Simulation summary

formula  symmetry  case  theory  remark  result
AgPt2Ru3  #8  (010) face, d_slab = 5.4 Å  r2SCAN  -  average DOS within approximately ±0.2 eV of the Fermi level 1.045 states/eV per atom
Ti3MoC3N  R3m  (11-20) surface, 4.5 Å film  HSE06  -  average DOS within approximately ±0.2 eV of the Fermi level 0.245 states/eV per atom
SnLiBr3  #36  sheet, thickness of 2 layers  vdW-DF2  -  cleavage energy 0.18 J m⁻²
Sc4AgZnGa2  R-3m  -  PBEsol  -  average DOS within approximately ±0.4 eV of the Fermi level 0.738 states/eV per atom
ordered Ba0.5Sr0.25Ca0.25Te  #10  -  vdW-DF  doubtful: it includes the strain energy of another functional's geometry  formation energy referenced to the R-3m phases of BaSrTe2 and BaCaTe2 4.735 meV/atom
Y2HfZrZn12  P-6m2  -  r²SCAN-L  -  V/N 17.0 A^3/atom
RuMoNb6  #200  Ta at the Nb position (Ta_Nb), 1 of 24 replaced  r2SCAN  -  unit-cell edge length a 5.175 Å; mean dopant–neighbour distance over the 14 closest atoms 3.003 Å; relative variation of the volume per atom -0.001 %
SnCdPbS3  #156  neutral antisite S on the Pb sublattice (S_Pb), cell size N_atoms = 24  r2SCAN  -  calculated largest energy gap near the Fermi level 0.846 eV; calculated gap between the highest occupied and lowest unoccupied levels 0.846 eV
BiCaS2Br  #12  -  HSE06  -  calculated direct band gap 2.876 eV
Pt2Ti2Mg  #127  (101) face, d_slab = 9.6 Å  r2SCAN  doubtful: the cells may differ in a second way, such as a distortion that only some of them made, so their differences needn't come from the stated change  average DOS within approximately ±0.2 eV of the Fermi level 0.829 states/eV per atom
MnTe4  #124  -  PBEsol+SOC  not the ground state  total magnetic moment per atom 0.55 μ_B/atom
GaNi2La2  #15  (100) face, d_slab = 13.6 Å  r2SCAN  -  electron work function 2.32 eV